| Formula | Symmetry | System | experiment | Theory | Remark | Result |
|---|---|---|---|---|---|---|
| BiSb2Te4 | #166 | - | - | rVV10 | - | formation energy -0.10 eV/atom |
| In4Ga2P3As3 | P-4m2 | neutral As-on-In antisite (site 1 of 2), 24-atom cell | - | HSEsol | - | calculated widest gap near the Fermi level 0.511 eV; calculated gap between filled and empty levels 0.511 eV |
| Sc2S3 | R-3c | - | Sc2S3 (Fddd): band gap 2.8 eV | HISS | - | calculated smallest direct gap 3.355 eV |
| Cs2NaTiCl6 | #225 | (110) face, film thickness 14.6 Å | - | vdW-DF2 | - | net magnetic moment 0.10 μB/atom |
| Sr2GeF8 | #12 | - | - | PBEsol+D3 | - | calculated band gap 5.28 eV |
| Ni2GaP | #14 | - | - | r²SCAN+rVV10 | - | density of states within about 0.4 eV of the Fermi level 0.304 states/eV per atom |
| CaTiGeO5 | #15 | - | - | HSE06 hybrid DFT | - | calculated widest gap near the Fermi level 4.479 eV; calculated gap between filled and empty levels 4.479 eV |
| CaRhN | P4/mmm | - | - | DFT (PBEsol) | - | volume 15.7 Å³/atom |
| UO2F2 | R-3m | sheet, 2 layers | - | TASK | - | electron affinity 6.27 eV |
| SrCaNi3 | #156 | (11-20) face, film thickness 8.0 Å | - | DFT (PBEsol) | - | density of states within about 0.2 eV of the Fermi level 1.165 states/eV per atom |
| SrNiF4 | Cmc21 | (010) surface, 21.5 Å film | - | HSE06 hybrid DFT | not the ground state | electron affinity 2.13 eV |
| Y2CSe | #194 | - | - | r²SCAN+rVV10 | - | calculated gap between filled and empty levels 0.170 eV |